Calculated properties

Task: estimate the r²SCAN result for Si substituting for Al (5-fold site) in Al2O3 [R3m] (1 in 14).
Answer: cell parameter a 3.019 Å, cell length c 17.24 Å, avg. dopant–NN distance (5 neighbors) 1.740 Å and per-atom volume change ΔV/V0 0.645 %

Q: What does LDA give for the Rb-Au compound RbAu [Pm-3m, No. 221]?
A: The calculated HOMO-LUMO energy gap ΔEHL is 0.000 eV.